formula & space group & case & theory & remark & result \\
\hline
gaseous Pt(vtms)(CO)2⁺ & - & doublet, cation of: dicarbonyl(vinyltrimethylsilane)platinum & ωB97X-D3(BJ) & - & net spin population on each carbon monoxide ligand by Hirshfeld partitioning 0.09 \\
hydroxylated (001) surface of anatase TiO$_{2}$ with 4.7 terminal OH groups per nm² & - & surface Ti atom (bonded to 5 O, and to F of the adsorbate; 1.6 Å below the adsorbate-free surface's top heavy atom) beside intact adsorbed XeF2, coverage = 0.78/nm2 & PBEsol ΔSCF on r²SCAN+rVV10 geometries & its lab check passed, but had no case like this; the real surface's full reconstruction is left out; its calibration, in a metal, may not carry over; at best metastable, as a reacted form is lower; less sure for a transition metal in a compound & Ti 2p3/2 binding energy (referenced to the vacuum level of the adsorbate-free surface, calibrated to one measured line) 462.99 eV \\
activated complex in the gas-phase protolytic reaction between MoO$_{2}$(NH$_{2}$)Br and NH$_{3}$ that yields MoO$_{2}$(NH$_{2}$)$_{2}$ and HBr & - & via the spin-singlet route & ωB97X-D3(BJ) & - & forming H–Br bond length 1.59 Å; Mayer bond index for the forming H-Br bond 0.70 \\
the gas-phase reaction LaCp2(nPr) → LaCp2 + nPr & - & - & PBE0-D3(BJ) & not checked against measurements & ΔS of reaction at T = 298 K and p = 1 bar 196 J/(mol K) \\
amorphous In-Ga-Zn oxide (In:Ga:Zn = 10:1:1) & - & O atom (bonded to 4 In at 2.07 to 2.34 Å), defect-free, quenched sample 7 & HSE06 on r²SCAN geometries & such values missed their lab check; a learned potential made the glass & ¹⁷O QCC (C_Q) -2.98 MHz \\
In-Ga-Zn oxide (amorphous, 1:3:2 metal atomic ratio) & - & Zn atom (bonded to 3 O; to 4 O without the defect; 1.89 Å from the defect) at an O vacancy (charge 0; the missing O was bonded to 2 Ga and 1 Zn; nearest metals Ga at 1.5 Å, Ga at 1.6 Å, Zn at 1.9 Å, Ga at 3.5 Å and Zn at 3.5 Å) & HSE06 on r²SCAN geometries & such values missed their lab check; a learned potential made the glass & C_Q (e²qQ/h) of ⁶⁷Zn 27.9 MHz \\
monoclinic zirconia & #14 & F-on-O substitution complexed with a La-on-Zr substitution (F$_{\mathrm{O}}$–La$_{\mathrm{Zr}}$), charge +1, spin 1/2, on the O site with 3 Zr at a mean 2.09 Å, about C1 symmetry, nucleus: Zr with 7 O at 2.03 to 2.32 Å, 3.95 Å from the atom with the most spin & HSE06 hybrid DFT & a lower, rearranged state exists; the isotropic part is numerically unsure by about 3 MHz; the isotropic part lacks core polarization & isotropic hyperfine parameter a for zirconium-91 -6.41 MHz \\
interstitial O near the interface of amorphous Al2O3 on monolayer MoS2 & - & 0.2 Å into the monolayer MoS2 from interface 1, bonded to 1 S at charge 0, bonded to 1 Al + 1 S at charge -2 & HSE06+D3(BJ) & one site in one model; one charge is only metastable; includes a wider rearrangement of the stack; the defect moves or rebonds away from this site; not converged with the cell's size; this method missed its lab check; includes rebonding & mass-weighted structural difference between the equilibrium geometries in charge states 0 and -2 17.2 amu^½ Å \\